rVV10 predicts that rhombohedral AlPSe3 (R3) has a volume of 23.6 Å³ per atom.

HSE06 hybrid DFT predicts that a neutral vacancy on the nitrogen sublattice (site 1 of 6) in trigonal InN6Sc4Y (P3m1) (36-atom host supercell) has a computed widest gap near the Fermi level of 0.816 eV and a computed gap between filled and empty levels of 0.000 eV.

DFT (PBEsol) gives indium at the gallium position (site 3 of 4) in orthorhombic Ga6PSb5 (Pmm2) (substitution level 1/24) a substitution energy of 0.29 eV.

MS-PBEl predicts that a neutral Ag vacancy (site 1 of 2) in Ag2MnAlS4 (I-4) (32-atom cell) has a spin polarisation near the Fermi level of 90.11 %, a net spin moment of the cell of 15 μB and a largest spin moment on one atom of 4.068 μB.

r²SCANh gives tetragonal Ag2BeS4Sn (I-4) a computed band gap of 2.12 eV.

DFT (PBEsol) predicts that monoclinic AsSc3Te2 (C2/c) has a lowest optical phonon at the zone centre (negative if imaginary) of 63.58 cm⁻¹.

HSE06 hybrid DFT gives hexagonal N3RhSr3(0001) (P6_3/m) (13.1 Å slab) (remark: doubtful: it includes the strain energy of another functional's geometry) a surface energy of 0.77 J/m².

DFT (PBEsol) predicts that cubic AlMo4Nb8Ta3 (Pm-3m) (remark: doubtful) has an energy of mixing from Nb2AlMo and Nb2TaMo in the Fm-3m structure of -17.19 meV/atom.